Calculated properties

aqueous [MoO3(C2H4NO2)2]²⁻, octahedral, singlet, ligand bound by 2 amine N and 1 carboxyl O; ligand, in any protonation state: glycinate
functional: B3LYP-D4/C-PCM with 12 explicit outer waters
mean bond length from Mo to the ligand's carboxyl O: 2.154 Å
mean bond length from Mo to the ligand's amine N: 2.349 Å
mean bond length from Mo to oxo: 1.754 Å
number of hydrogen bonds donated to the outer waters: 1
number of hydrogen bonds accepted from the outer waters: 11